First-principles data

Compound	Space group	System	Method	Remark	Maximum S²σ/τ at 900 K [×10¹⁰ W/(m K² s)]
SrRh2B2	Fddd	electrons as charge carriers	r2SCAN + SOC	The undoped crystal's own electrons and holes change the coefficient by 10 μV/K or more up to 10²¹ per cm³ at 300 K, up to 10²¹ at 600 K and up to 10²¹ at 900 K, and the second set's often at heavier doping and lower temperature too. Those values, of which some even have their sign reversed, hang on the overlap, and on giving electrons and holes the same relaxation time. r2SCAN can close a real gap. HSE06 gives these bands no gap	0.020